DFT results

an O vacancy with added N near the interface of amorphous SiO2 on amorphous InGaZnO4 (model 2), 0.5 Å into the amorphous SiO2 from interface 2 by r²SCAN (remark: one site in one model; a metastable level in HSE06; includes a wider rearrangement of the stack; the same calculation in HSE06 missed its lab check) => E(+2/+1) − E<sub>V</sub>, with E<sub>V</sub> of amorphous InGaZnO<sub>4</sub> 1.28 eV